| crystal | space group | system | functional | result | measured |
|---|---|---|---|---|---|
| Zn4AgSc | F-43m | - | DFT-r2SCAN | total magnetic moment per atom 0.00 μB/atom | - |
| GaSmCa | Pnma | (101) slab | DFT-r2SCAN | WF 3.09 eV | - |
| AlSiS | R-3m | - | DFT-HSE06 | calculated band gap 1.56 eV | - |
| Ag2TiO3 | C2/c | - | DFT-r2SCAN | ion-clamped dielectric constant (r²SCAN) 6.23 | - |
| Ti2GeO6 | P-31m | (10-11) slab | r2SCAN+U+rVV10 | surface energy 1.01 J/m² | - |
| Cr | Im-3m | (110) surface | DFT-r2SCAN | WF 4.67 eV | Cr (Im-3m): work function = 4.4 eV (Richardson-Dushman fit, thermionic emission) |
| GeAs4Te7 | P-3m1 | - | DFT-r2SCAN | modulus of rigidity 18 GPa; Young's modulus 45 GPa | - |
| ZrTeSe | P3m1 | - | r2SCAN+rVV10 | total magnetic moment per atom 0.00 μB/atom | - |